α-HfW2O8, Cl_O, site 4a at 0.48 0.48 0.48 by r2SCAN with HSE06 band edges (remark: further charges may be stable) -> E_ZPL (hole capture, initial charge 0) 3.87 eV, relaxation energy for hole capture in charge state 0 0.83 eV, ⟨ħω⟩ (h⁺ capture, initial q = 0) 97 meV, lower limit of the Huang-Rhys parameter for hole capture at q = 0 8.5, classical barrier for nonradiative hole capture in charge state 0 2.79 eV, emission maximum assuming radiative hole capture by a center of charge 0 3.04 eV